Calculated properties

Compound & System & Method & Remark & Zn 1s binding energy shift in the initial-state approximation, relative to the Zn mean in the pristine film [eV] & Initial-state Zn 1s core-level binding energy shift relative to the same atom in the defect-free structure [eV] \\
\hline
amorphous mixed oxide of indium, gallium and zinc in the atomic proportions 2:1:3 & Zn atom (bonded to 4 O; 3.84 Å from the defect) at an O vacancy holding one H (charge -1; as H on metal; the missing O was bonded to 3 In and 1 Zn; nearest metals In at 2.0 Å, Zn at 2.4 Å, In at 2.4 Å, In at 2.5 Å and Zn at 2.9 Å) & r2SCAN & not checked against measurements; a learned potential made the glass; metals trap two of the electrons, and in HSE06 such forms are almost never as stable as charge +1; includes a lasting rearrangement of the glass; without the cell's charged background, about 0.2 eV higher per unit of positive charge; with the core hole its sign may differ & 0.49 & -0.10 \\
amorphous mixed oxide of indium, gallium and zinc in the atomic proportions 1:1:2 & Zn atom (neighbours O at 1.99, 2.00 and 2.01 Å; H at 1.60 Å; nearest metal Zn at 2.66 Å; 1.6 Å from the defect) at interstitial H (charge -1; as H on metal; nearest metals Zn at 1.6 Å, Zn at 1.9 Å, Ga at 2.5 Å, Zn at 2.6 Å and Ga at 3.0 Å) & r2SCAN & not checked against measurements; a learned potential made the glass; usually not the lowest form at this charge; without the cell's charged background, about 0.2 eV higher per unit of positive charge; with the core hole its sign may differ & 0.41 & 0.32 \\
amorphous In-Zn oxide (In:Zn = 1:3) & Zn atom (bonded to 4 O; to 5 O without the defect; 2.10 Å from the defect) at an O vacancy (charge 0; the missing O was bonded to 1 In and 3 Zn; nearest metals In at 1.7 Å, Zn at 1.8 Å, Zn at 2.1 Å, Zn at 2.5 Å and In at 3.3 Å) & r2SCAN & not checked against measurements; a learned potential made the glass; it may ionize in a larger cell; with the core hole its sign may differ & 0.18 & 0.54 \\
amorphous oxide of Ga and Zn in the atomic ratio 1:5 & Zn atom (with a share of the trapped electrons; neighbours O at 1.96 and 2.00 Å; H at 2.09 Å; nearest metal Zn at 2.46 Å; 1.55 Å from the defect) at an O vacancy holding one H (charge -1; as H on metal; the missing O was bonded to 4 Zn; nearest metals Zn at 1.6 Å, Zn at 1.8 Å, Zn at 2.1 Å, Zn at 2.3 Å and Zn at 3.1 Å) & r2SCAN & not checked against measurements; a learned potential made the glass; it may ionize in a larger cell; metals trap two of the electrons, and in HSE06 such forms are almost never as stable as charge +1; without the cell's charged background, about 0.2 eV higher per unit of positive charge; with the core hole its sign may differ & 0.81 & 0.77 \\
amorphous oxide of In and Zn in the atomic ratio 1:5 & Zn atom (bonded to 4 O; to 5 O without the defect; 3.50 Å from the defect) at interstitial H (charge -1; as H on metal; nearest metals Zn at 1.7 Å, Zn at 1.7 Å, Zn at 2.6 Å, In at 2.6 Å and In at 3.3 Å) & r2SCAN & not checked against measurements; a learned potential made the glass; usually not the lowest form at this charge; without the cell's charged background, about 0.2 eV higher per unit of positive charge; with the core hole its sign may differ & 0.50 & 0.42 \\
amorphous oxide of In and Zn in the atomic ratio 1:2 & Zn atom (with a share of the trapped electrons; neighbours O at 1.96, 1.99 and 2.00 Å; nearest metal Zn at 2.72 Å; 3.24 Å from the defect) at an O vacancy holding one H (charge -1; as H on metal; the missing O was bonded to 2 In and 2 Zn; nearest metals Zn at 1.9 Å, In at 2.1 Å, In at 2.3 Å, Zn at 2.7 Å and Zn at 3.2 Å) & r2SCAN & not checked against measurements; a learned potential made the glass; it may ionize in a larger cell; metals trap two of the electrons, and in HSE06 such forms are almost never as stable as charge +1; without the cell's charged background, about 0.2 eV higher per unit of positive charge; with the core hole its sign may differ & 0.31 & 0.56 \\
amorphous oxide of Ga and Zn in the atomic ratio 1:2 & Zn atom (bonded to 4 O; 3.92 Å from the defect) at an O vacancy holding one H (charge +1; as H on metal; the missing O was bonded to 1 Ga and 2 Zn; nearest metals Ga at 1.7 Å, Zn at 1.9 Å, Zn at 3.3 Å, Zn at 3.3 Å and Ga at 3.3 Å) & r2SCAN & not checked against measurements; a learned potential made the glass; without the cell's charged background, about 0.2 eV higher per unit of positive charge; with the core hole its sign may differ & -0.27 & -0.05 \\
amorphous mixed oxide of indium, gallium and zinc in the atomic proportions 1:3:6 & Zn atom (bonded to 4 O; 3.45 Å from the defect) at an O vacancy holding one H (charge -1; as H on metal; the missing O was bonded to 2 Ga and 1 Zn; nearest metals Ga at 1.7 Å, Zn at 1.9 Å, Ga at 2.5 Å, Zn at 3.2 Å and Ga at 3.3 Å) & r2SCAN & not checked against measurements; a learned potential made the glass; it may ionize in a larger cell; metals trap two of the electrons, and in HSE06 such forms are almost never as stable as charge +1; without the cell's charged background, about 0.2 eV higher per unit of positive charge; with the core hole its sign may differ & -0.34 & -0.05 \\
amorphous In-Ga-Zn oxide (In:Ga:Zn = 5:1:6) & Zn atom (with a share of the trapped electrons; neighbours O at 1.87, 2.04 and 2.10 Å; nearest metal In at 2.52 Å; 3.88 Å from the defect) at interstitial H (charge -1; as a hydroxyl; nearest metals Zn at 2.3 Å, Zn at 2.6 Å, In at 2.7 Å, In at 2.9 Å and In at 2.9 Å) & r2SCAN & not checked against measurements; a learned potential made the glass; it may ionize in a larger cell; metals trap two of the electrons, and in HSE06 such forms are almost never as stable as charge +1; includes a lasting rearrangement of the glass; without the cell's charged background, about 0.2 eV higher per unit of positive charge; with the core hole its sign may differ & 0.50 & 0.77 \\
amorphous oxide of In and Zn in the atomic ratio 2:1 & Zn atom (bonded to 4 O; 2.88 Å from the defect) at interstitial H (charge +1; as a hydroxyl; nearest metals Zn at 2.3 Å, Zn at 2.4 Å, In at 2.7 Å, Zn at 2.9 Å and In at 2.9 Å) & r2SCAN & not checked against measurements; a learned potential made the glass; without the cell's charged background, about 0.2 eV higher per unit of positive charge; with the core hole its sign may differ & -0.01 & -0.07 \\
amorphous mixed oxide of indium, gallium and zinc in the atomic proportions 1:2:1 & Zn atom (bonded to 4 O; 3.25 Å from the defect) at an O vacancy (charge +2; the missing O was bonded to 1 In and 2 Ga; nearest metals Ga at 2.0 Å, In at 2.4 Å, Ga at 3.0 Å, Ga at 3.1 Å and Ga at 3.2 Å) & r2SCAN & not checked against measurements; a learned potential made the glass; without the cell's charged background, about 0.2 eV higher per unit of positive charge; with the core hole its sign may differ & 0.27 & -0.07 \\
amorphous InGaZnO4 (cooled at 3 K/ps) & Zn atom (bonded to 4 O; to 5 O without the defect; 2.21 Å from the defect) at an O vacancy holding two H (charge 0; as two H on metals; the missing O was bonded to 2 In and 2 Zn; nearest metals In at 2.0 Å, Zn at 2.0 Å, Zn at 2.2 Å, In at 2.7 Å and Ga at 3.3 Å) & r2SCAN & not checked against measurements; a learned potential made the glass; with the core hole its sign may differ & 0.07 & 0.51 \\
amorphous mixed oxide of indium, gallium and zinc in the atomic proportions 5:1:3 & Zn atom (bonded to 5 O; 3.35 Å from the defect) at an O vacancy (charge 0; the missing O was bonded to 1 In, 1 Ga and 1 Zn; nearest metals Ga at 1.4 Å, Zn at 1.6 Å, In at 2.1 Å, Zn at 3.3 Å and Zn at 3.4 Å) & r2SCAN & not checked against measurements; a learned potential made the glass; with the core hole its sign may differ & -0.13 & -0.09 \\
amorphous oxide of Ga and Zn in the atomic ratio 1:1 & Zn atom (bonded to 4 O; 2.87 Å from the defect) at an O vacancy holding two H (charge 0; as two H on metals; the missing O was bonded to 2 Ga and 1 Zn; nearest metals Ga at 1.8 Å, Ga at 1.9 Å, Zn at 2.4 Å, Zn at 2.6 Å and Ga at 3.4 Å) & r2SCAN & not checked against measurements; a learned potential made the glass; includes a lasting rearrangement of the glass; with the core hole its sign may differ & 0.51 & 0.26 \\
amorphous oxide of In and Zn in the atomic ratio 1:1 & Zn atom (bonded to 4 O; 2.95 Å from the defect) at an O vacancy with one H 3.6 Å away (charge -1; as H on metal; the missing O was bonded to 1 In and 3 Zn; the metals nearest to the vacant site are In at 2.0 Å, Zn at 2.1 Å, In at 2.4 Å, In at 2.6 Å and Zn at 3.1 Å) & r2SCAN & not checked against measurements; a learned potential made the glass; it may ionize in a larger cell; metals trap two of the electrons, and in HSE06 such forms are almost never as stable as charge +1; without the cell's charged background, about 0.2 eV higher per unit of positive charge; with the core hole its sign may differ & 0.26 & 0.20 \\
amorphous mixed oxide of indium, gallium and zinc in the atomic proportions 1:4:1 & Zn atom (bonded to 4 O; 3.14 Å from the defect) at an O vacancy (charge 0; the missing O was bonded to 3 Ga; nearest metals Ga at 1.2 Å, Ga at 1.7 Å, Ga at 3.0 Å, Zn at 3.1 Å and Ga at 3.5 Å) & r2SCAN & not checked against measurements; a learned potential made the glass; with the core hole its sign may differ & -0.19 & -0.04 \\
amorphous mixed oxide of indium, gallium and zinc in the atomic proportions 1:1:4 & Zn atom (bonded to 4 O; 3.11 Å from the defect) at an O vacancy holding one H (charge +1; as H on metal; the missing O was bonded to 1 Ga and 2 Zn; nearest metals Ga at 1.8 Å, Zn at 2.1 Å, Zn at 2.8 Å, Zn at 3.2 Å and Zn at 3.3 Å) & r2SCAN & not checked against measurements; a learned potential made the glass; without the cell's charged background, about 0.2 eV higher per unit of positive charge; with the core hole its sign may differ & 0.30 & 0.10 \\
amorphous In-Ga-Zn oxide (In:Ga:Zn = 3:1:1) & Zn atom (bonded to 4 O; 2.66 Å from the defect) at an O vacancy (charge +2; the missing O was bonded to 3 In and 1 Zn; nearest metals In at 2.5 Å, In at 2.6 Å, Zn at 2.7 Å, In at 2.9 Å and In at 3.4 Å) & r2SCAN & not checked against measurements; a learned potential made the glass; without the cell's charged background, about 0.2 eV higher per unit of positive charge; with the core hole its sign may differ & 0.67 & 0.68 \\
amorphous oxide of Ga and Zn in the atomic ratio 2:1 & Zn atom (bonded to 4 O; 3.64 Å from the defect) at an O vacancy holding one H (charge -1; as H on metal; the missing O was bonded to 3 Ga; nearest metals Ga at 1.6 Å, Ga at 1.7 Å, Ga at 2.2 Å, Zn at 3.3 Å and Ga at 3.5 Å) & r2SCAN & not checked against measurements; a learned potential made the glass; metals trap two of the electrons; without the cell's charged background, about 0.2 eV higher per unit of positive charge; with the core hole its sign may differ & -0.25 & -0.04 \\
amorphous mixed oxide of indium, gallium and zinc in the atomic proportions 1:3:2 & Zn atom (bonded to 4 O; 3.98 Å from the defect) at an O vacancy with one H 2.1 Å away (charge -1; as H on metal; the missing O was bonded to 1 In, 1 Ga and 1 Zn; the metals nearest to the vacant site are Zn at 1.5 Å, Ga at 1.6 Å, In at 2.4 Å, Ga at 3.1 Å and Zn at 3.3 Å) & r2SCAN & not checked against measurements; a learned potential made the glass; the structure isn't a minimum in HSE06; metals trap two of the electrons, and in HSE06 such forms are almost never as stable as charge +1; without the cell's charged background, about 0.2 eV higher per unit of positive charge; with the core hole its sign may differ & -0.15 & 0.14 \\